Relaxed structures from a DFT study of Cl on O's site next to a vacancy of O in ZrO2 (P21/c); on the O site with 3 Zr at a mean 2.09 Å and the O site with 3 Zr at a mean 2.09 Å

They can include metastable forms, forms that only their symmetry keeps from distorting, and reference structures, such as a clean host or a free molecule. Many lattices were held, and may come from another functional. Learned potentials proposed many of the starting structures, and made any amorphous part.

A supercell with the defect (1 Cl, 94 O and 48 Zr atoms, net moment 1 μB), relaxed in HSE06:
143
Lattice="-4.2917 -10.4497 -5.2508 4.2917 -10.4497 5.2508 -11.1685 5.2249 5.2802" pbc="T T T"
Zr -3.376 -10.223 -3.73
O -4.961 -9.152 -2.768
O -4.499 -11.827 -2.497
O -4.508 -6.642 -2.533
O -2.63 -14.795 -1.822
O -7.77 -9.586 -1.842
O -2.628 -9.568 -1.833
Zr -6.055 -10.678 -1.533
Zr -6.028 -5.479 -1.518
Zr -3.811 -13.296 -1.071
Zr -8.954 -8.068 -1.092
Zr -3.826 -8.073 -1.096
O -2.091 -17.42 -0.825
O -7.243 -12.172 -0.804
O -2.104 -12.165 -0.795
O -7.246 -6.986 -0.779
O -2.103 -6.951 -0.788
O -12.427 -6.925 -0.769
O -0.176 -19.581 -0.141
O -5.383 -14.423 -0.106
O -0.233 -14.387 -0.148
O -10.539 -9.166 -0.108
O -5.383 -9.21 -0.125
O -0.228 -9.193 -0.115
O -0.218 -3.998 -0.078
O -10.56 -3.944 -0.095
O -5.63 -4.019 0.016
O -4.924 -11.732 0.133
O -4.908 -6.559 0.142
O -10.08 -6.485 0.141
O -3.079 -3.545 0.728
O -3.061 -13.956 0.805
O -8.206 -8.741 0.813
O -3.043 -8.749 0.798
O -13.35 -3.471 0.846
O -8.275 -3.454 0.862
Zr -1.344 -18.067 1.097
Zr -6.482 -12.839 1.114
Zr -1.338 -12.833 1.086
Zr -11.643 -7.613 1.118
Zr -6.501 -7.612 1.116
Zr -1.336 -7.631 1.115
Zr -11.63 -2.37 1.148
Zr -6.515 -2.389 1.146
Zr -1.321 -2.474 1.176
Zr 0.899 -15.45 1.52
Zr -9.396 -10.227 1.55
Zr -4.244 -10.234 1.536
Zr 0.927 -10.242 1.508
Zr -4.259 -5.036 1.537
Zr 0.919 -5.024 1.529
Zr -4.254 0.196 1.511
Zr -4.241 -15.461 1.554
Zr -9.405 -4.998 1.554
O -2.527 -0.944 1.747
O -2.556 -16.603 1.828
O -2.555 -11.349 1.835
O -7.687 -6.101 1.846
O -2.534 -6.14 1.847
O -7.687 -11.352 1.858
O -12.842 -6.11 1.851
O -7.705 -0.865 1.863
O -0.757 -14.396 2.441
O -5.823 -14.33 2.522
O -10.961 -9.099 2.52
O -5.814 -9.107 2.52
O -0.628 -9.115 2.519
O -10.971 -3.873 2.542
O -0.67 -3.896 2.525
O -5.807 1.335 2.511
O -5.811 -3.88 2.566
O -0.25 -11.845 2.72
O -5.361 -17.029 2.769
O -10.5 -11.772 2.765
O -5.356 -11.794 2.77
O -10.516 -6.569 2.77
O -5.359 -6.569 2.761
O -0.2 -6.572 2.76
O -10.529 -1.337 2.787
O -5.361 -1.342 2.762
O -8.635 -14.763 3.442
O -3.5 -14.796 3.442
O -3.48 -9.556 3.434
O -3.465 -4.323 3.407
O -8.643 -9.57 3.461
O 1.683 -9.646 3.463
O -8.656 -4.354 3.485
O -8.641 0.917 3.46
Zr -1.768 -10.694 3.728
Zr -6.901 -10.648 3.745
Zr -1.773 -5.466 3.746
Zr -6.921 -0.201 3.736
Zr -6.92 -15.886 3.751
Zr -12.069 -10.66 3.755
Zr -12.076 -5.444 3.75
Zr -6.925 -5.441 3.755
Zr -12.096 -0.243 3.767
Cl 2.409 -12.635 3.858
Zr 0.174 -13.529 4.142
Zr -4.674 -13.294 4.173
Zr -9.773 -13.215 4.188
Zr -9.826 -8.053 4.174
Zr -4.676 -8.058 4.166
Zr 0.477 -8.073 4.161
Zr -9.838 -2.828 4.19
Zr -4.674 -2.835 4.156
Zr -9.843 2.404 4.184
O -8.083 -6.996 4.445
O -2.964 -12.185 4.47
O -8.101 -12.131 4.513
O -2.966 -6.943 4.476
O -8.112 -1.717 4.463
O -1.092 -9.191 5.134
O -6.247 -9.158 5.157
O -6.241 -3.944 5.16
O -10.947 -11.715 5.386
O -5.79 -11.691 5.405
O -0.662 -11.729 5.386
O -10.923 -6.486 5.388
O -5.766 -6.482 5.378
O -0.626 -6.518 5.383
O -10.94 -1.291 5.42
O -5.782 -1.252 5.381
O -11.036 3.986 5.398
O 1.244 -8.753 6.038
O -3.896 -3.502 6.042
O -9.096 -8.669 6.142
O -3.916 -8.72 6.068
O -9.107 -3.423 6.114
O -9.089 1.749 6.084
Zr -7.352 -2.358 6.343
Zr -7.353 -7.586 6.375
Zr -2.19 -7.626 6.368
Zr -5.115 -10.205 6.808
Zr -5.064 -5.006 6.768
O -8.404 -5.903 6.92
O -8.548 -11.28 7.142
O -3.37 -6.103 7.088
O -8.517 -0.851 7.085
O -6.671 -9.086 7.794
O -6.632 -3.822 7.765
O -6.155 -6.518 8.006
Zr -7.629 -5.226 8.904
